Calculations on K3Mn2F7 [I4/mmm] with HSE06 yield a calculated minimum direct band gap of 4.98 eV, a calculated density of 3.13 g/cm^3 and an E_hull (compound itself excluded from the hull) of -1 meV atom⁻¹. Calculations on Sc3BO6 [Cmc21] with HSE06 yield a calculated minimum direct band gap of 5.70 eV, a calculated density of 3.99 g/cm^3 and an E_hull (compound itself excluded from the hull) of 61 meV atom⁻¹. Calculations on WLa6O12 [R-3] with HSE06 yield a calculated minimum direct band gap of 4.60 eV. Calculations on VCe6O12 [R-3] with HSE06 yield a calculated minimum direct band gap of 0.20 eV. Calculations on V4Mn5O12 [C2/c] with r2SCAN+U yield a calculated minimum direct band gap of 0.67 eV. With HSE06, we obtain for CdCu2GeTeS3 [Cm] a calculated minimum direct band gap of 1.20 eV. With HSE06, we obtain for Al3BC3 [P63/mmc] a calculated minimum direct band gap of 3.23 eV. With HSE06, we obtain for Al2InP3 [Cmc21] a calculated minimum direct band gap of 2.74 eV, a calculated Eg (with SOC) of 2.51 eV, a calculated density of 3.29 g/cm^3 and an E_hull (compound itself excluded from the hull) of 4 meV atom⁻¹.